Calculated properties

Within B3LYP-D4/C-PCM with no outer waters, aqueous [Zr(C3H4O3)(H2O)6]²⁺ (square antiprismatic, singlet, ligand bound by 1 alcohol O and 1 carboxyl O; ligand, in any protonation state: L-lactate) is found to have a highest harmonic vibrational frequency of 3819 cm⁻¹.